Calculations on SrGa2As2O7 in R32 with r²SCAN yield a quadrupole coupling size (Ga) of 16.3 MHz, a highest NQR line (Ga) of 8.14 MHz, a field gradient Vzz (As) of -25.9 ×10²¹ V/m², a field gradient's asymmetry (As) of 0.00, a quadrupole coupling size (As) of 195 MHz and a highest NQR line (As) of 97.3 MHz.
With r2SCAN+rVV10, we obtain for Ni2(dobdc) (C8H2Ni2O6) a quadrupole coupling size (H) of 0.199 MHz and a highest NQR line (H) of 0.152 MHz.
Calculations on C5H5BrCuN3O2 in P21/c with r2SCAN+rVV10 yield a quadrupole coupling size (Br) of 125 MHz and a highest NQR line (Br) of 68.1 MHz.
With r²SCAN, we obtain for SrMnPF in P4/nmm a quadrupole coupling size (Mn) of 21.7 MHz, a highest NQR line (Mn) of 6.52 MHz, a field gradient Vzz (P) of -1.63 ×10²¹ V/m², a field gradient's asymmetry (P) of 0.00, a field gradient Vzz (F) of 1.03 ×10²¹ V/m² and a field gradient's asymmetry (F) of 0.00.
Calculations on LaRh2GeSb in P4/nmm with r²SCAN yield a quadrupole coupling size (Ge) of 31.4 MHz, a highest NQR line (Ge) of 5.24 MHz, a field gradient Vzz (Sb) of -3.50 ×10²¹ V/m², a field gradient's asymmetry (Sb) of 0.00, a quadrupole coupling size (Sb) of 46.0 MHz and a highest NQR line (Sb) of 13.8 MHz.
Calculations on La2Pd8B in Amm2 with r²SCAN yield a quadrupole coupling size (B) of 0.939 MHz and a highest NQR line (B) of 0.511 MHz.
Calculations on Ga2VBr8 in C2/m with r2SCAN+U+rVV10 yield a quadrupole coupling size (V) of 0.940 MHz and a highest NQR line (V) of 0.201 MHz.
With r²SCAN, we obtain for Ti2NbGa3 in Cmmm a quadrupole coupling size (Nb) of 35.3 MHz and a highest NQR line (Nb) of 5.88 MHz.
With r2SCAN+rVV10, we obtain for BaPbOS in Pca21 a quadrupole coupling size (S) of 10.1 MHz and a highest NQR line (S) of 5.75 MHz.
Calculations on HfCuAl in P-6m2 with r²SCAN yield a quadrupole coupling size (Al) of 8.69 MHz and a highest NQR line (Al) of 2.61 MHz.
With r2SCAN+rVV10, we obtain for La5GeS4 in I4/m a quadrupole coupling size (S) of 0.674 MHz and a highest NQR line (S) of 0.375 MHz.
Calculations on HfZrAs2Te2 in Imm2 with r²SCAN yield a quadrupole coupling size (Zr) of 19.8 MHz, a highest NQR line (Zr) of 5.34 MHz, a field gradient Vzz (As) of 21.7 ×10²¹ V/m², a field gradient's asymmetry (As) of 0.18, a quadrupole coupling size (As) of 163 MHz and a highest NQR line (As) of 82.2 MHz.